Calculated properties

Cs2YbCl4 (space group I4/mmm) (biaxially strained by -0.75% in the (001) plane) was studied in TASK (remark: 4f levels left out), where its calculated smallest valence-to-conduction band gap at the same k-point equals 7.798 eV.
Pb4CdTe5 (space group I4/m) was studied in hybrid DFT (HSE06), where its calculated bandgap equals 0.45 eV.